bare TiN(100), reaction RuO4 → RuO3* + O* at a full inhibitor layer of (dimethylamino)dimethyl(octyl)silane (bound by SiMe2(nOct)(NMe2) → SiC12H28N* + ½ H2; 1.1 per nm²), less one molecule per cell,, 1.78 nm² cell by rev-vdW-DF2//r²SCAN+rVV10 (remark: not checked against measurements; its electronic state is in doubt; other bonds change too) → reaction energy with the products still adsorbed, referenced to the separated reactants -7.65 eV
a-HfO2 slab with 6.7 surface OH per nm², reaction acetone → C3H5O* + H* (as an enolate), in-plane cell area 1.19 nm² by HSE06-D3(BJ)//r²SCAN+rVV10 (remark: not checked against measurements; one patch of a glass that a learned potential made) → energy of the adsorbed products relative to the separated reactants, with surface annealing -0.64 eV
amorphous SiO2 with 4.1 OH per nm², reaction O-[C3H9Si]* + NiCp2 → O-Ni(C5H5)* + [C3H9Si]C5H5 (NiCp2 = bis(cyclopentadienyl)nickel) at a full inhibitor layer of (dimethylamino)trimethylsilane (bound by SiMe3(NMe2) + H* → SiC3H9* + C2H7N; 2.8 per nm²), less one molecule per cell,, 1.45 nm² cell by HSE06-D3(BJ)//r²SCAN+rVV10 (remark: not checked against measurements; includes a rearrangement of the surface; one patch of a glass that a learned potential made; the slab has a lower form) → overall reaction energy, separated reactants to separated products 1.80 eV
clean (100) surface of copper, reaction RuO4 → RuO3* + O*, in-plane cell area 1.01 nm² by rev-vdW-DF2//r²SCAN+rVV10 (remark: not checked against measurements; the path was followed in a higher electronic state) → energy of the adsorbed products relative to the separated reactants, with surface annealing -3.15 eV